DFT results

[DFT-PBEsol] trigonal MnPdTe2 (P-3m1), (11-20) surface plane, 4.1-Å-thick slab: work function Φ = 4.57 eV
[DFT-HSE06] RuPtGeSi (P21), (001) surface, 9.9 Å film: work function Φ = 4.59 eV
[PBE+D3(BJ)] NbSSe (P-3m1), sheet, 2 layers: work function Φ = 5.60 eV
[WC] orthorhombic Ta2S5 (Pmmn), (010) surface plane, 22.5-Å-thick slab: work function Φ = 5.21 eV
[DFT (LDA)] germanium monosulfide, Sb replacing S (Sb_S) in a sheet, doped with 12.5% antimony: work function Φ = 4.89 eV
[DFT-PBEsol] NaTl-type LiCd (Fd-3m), (111) surface, 11.5 Å film: work function Φ = 3.85 eV
[DFT (LDA)] D019 Mg3Sn, (0001) surface plane, 12.8-Å-thick slab: work function Φ = 3.76 eV
[DFT-PBEsol] monoclinic TaReSi4 (C2/m), (110) surface plane, 9.0-Å-thick slab: work function Φ = 4.93 eV
[DFT-PBEsol] monoclinic PdSeS (P21/c), (010) surface plane, 11.5-Å-thick slab: work function Φ = 4.77 eV
[DFT (LDA)] tetragonal RuCuAl2 (P4/mmm), (110) surface plane, 8.5-Å-thick slab: work function Φ = 5.00 eV
[DFT-PBEsol] InVSe4 (P2/m), sheet, 1 layer: work function Φ = 5.62 eV
[DFT-PBEsol] orthorhombic CoAuSi2 (Pmn21), (100) surface plane, 3.5-Å-thick slab: work function Φ = 4.89 eV
[DFT-PBE] WMoSe4, Sb replacing W (Sb_W) in a sheet, substituted fraction x = 1/6: work function Φ = 5.00 eV
[vdW-DF-cx] orthorhombic Ti2GaAl (Pmmm), (110) surface plane, 4.6-Å-thick slab: work function Φ = 4.10 eV
[DFT-PBEsol] calcium monosilicide, (001) slab, approximately 8 Å thick, with Ba on the outermost Ca sites: work function Φ = 2.14 eV
[DFT-PBEsol] tetragonal CoNiCu (I4mm), (110) surface plane, 7.1-Å-thick slab: work function Φ = 4.57 eV
[DFT-PBE] tetragonal FeCoNi (I4mm), (100) surface plane, 6.2-Å-thick slab: work function Φ = 4.34 eV
[DFT-PBEsol] CSi2 (P-3m1), (10-10) surface, 8.3 Å film: work function Φ = 4.87 eV
[DFT-PBEsol] B2 IrAl (Pm-3m), (110) surface plane, 6.3-Å-thick slab: work function Φ = 5.10 eV
[DFT-PBE] L12 AlFe3, (111) surface plane, 10.4-Å-thick slab: work function Φ = 4.80 eV
[DFT-r2SCAN] rhombohedral CoAuIn4 (R-3m), (11-20) surface plane, 6.8-Å-thick slab: work function Φ = 4.34 eV
[r²SCAN+SOC] orthorhombic TiW (Cmmm), (100) surface plane, 9.4-Å-thick slab: work function Φ = 3.81 eV
[DFT-r2SCAN] tetragonal TaNbRu2 (P4/mmm), (110) surface plane, 8.7-Å-thick slab: work function Φ = 4.72 eV
[DFT-PBEsol] rhombohedral antimony, (0001) surface plane, 18.4-Å-thick slab: work function Φ = 4.31 eV [experimental value: Sb (R-3m): work function 4.55 eV (polycrystal, preferred literature value)]